Calculated properties

With r2SCAN+rVV10, we obtain for a freestanding ZrO2 membrane with (100) faces and 6 cation layers, derived from the monoclinic P21/c polymorph (in-plane lattice constants optimized, areas taken before relaxation, unpassivated) (remark: not checked against measurements) a surface energy per unit area (mean of both faces) of 1.95 J/m², an energy above the bulk monoclinic (P21/c) polymorph of 560.9 meV per cation and an absolute vacuum-level difference between the two surfaces of 0.00 eV.
With r2SCAN on r2SCAN+rVV10 geometries, we obtain for Pmn21-HfO2 (polar orthorhombic) as a freestanding (100) slab 3 cation layers thick (indices based on a 3.4 × 5.1 × 3.8 Å unit cell, bare surfaces) (remark: not checked against measurements; it may have no barrier to the lower form; only metastable) a surface energy per unit area (mean of both faces) of 2.13 J/m², an energy above the bulk monoclinic (P21/c) polymorph of 1848.5 meV per cation and an absolute vacuum-level difference between the two surfaces of 0.00 eV.
With r2SCAN on r2SCAN+rVV10 geometries, we obtain for a substrate-free Hf0.5Zr0.5O2 film 5 cation layers thick, cut parallel to the (101) plane of the tetragonal P42/nmc crystal (indices based on a 3.6 × 3.6 × 5.2 Å unit cell, layered Hf/Zr ordering, 3 adsorbed H2O per face, 45 Å² surface cell) (remark: the same calculation in r2SCAN+rVV10 missed its lab check; it may have no barrier to the lower form; only metastable) a surface energy per unit area (mean of both faces, relative to the crystal and free H2O at 0 K) of -0.06 J/m² and a ΔE per adsorbed H2O with respect to the clean film (negative when adsorption is favored) of -1.250 eV.